DFT results

| Crystal | Space group | System | Method | Remark | Result | experiment |
|---|---|---|---|---|---|---|
| Pb3ZnSSe3 | Amm2 | - | PET-OMAD-S (machine-learned potential) | - | E_form -0.5 eV/atom | - |
| Ta2AlW6Ti3 | Imm2 | - | DFT-PBEsol | - | E_form 0.0 eV/atom | - |
| Br4CsOV | No. 5 | - | r2SCAN+D3(BJ)-ATM | doubtful | average high-frequency dielectric constant 3.696; zero-frequency electronic refractive index (directional average) 1.923 | - |
| InS2Sc | No. 166 | under biaxial strain of -1.5% in the (0001) plane | hybrid DFT (HSE06) | - | average volume per atom 22 Å3/atom | - |
| AuGe4Ni4PdRh2 | No. 107 | - | SOGGA | - | E_form -0.4 eV/atom | - |
| BCu3Mg | No. 194 | - | DFT-PBEsol | - | lowest zone-centre optic mode frequency (negative when imaginary) -128.8 1/cm | - |
| GeN2PTi4 | No. 187 | - | DFT-PBEsol | - | electronic DOS in a window of about ±0.2 eV centered on the Fermi energy 0.419 states/eV per atom; Voigt–Reuss–Hill shear modulus 118.6 GPa; Hill Young's modulus E_H 295.5 GPa; C11 307.7 GPa; C12 118.5 GPa; C13 134.5 GPa | - |
| antimony sulfobromide | No. 156 | - | PBEsol+D3(BJ) | - | theoretical band gap E_g 1.2 eV | SbSBr (Pnma): band gap = 2.2 eV (single crystal, photoconductivity spectrum) |